rev-vdW-DF2//r2SCAN+rVV10 run on α-cristobalite SiO2(101) with 4.9 single silanols per nm², etch step (*O)SiF3 + H2(g) → *OH + SiHF3(g) (H2 breaking the last Si-O back bond; once the site has reacted with 2 HF), 1.63 nm² cell (remark: r2SCAN+rVV10 missed its lab check on barriers) finished: E_a (from the adsorbed state) = 2.22 eV, transition-state energy relative to the separated reactants = 2.18 eV, reverse activation barrier with respect to the adsorbed final state = 1.30 eV, overall reaction barrier, taken as the greatest climb from any state to a later one on the energy profile including desorption = 2.22 eV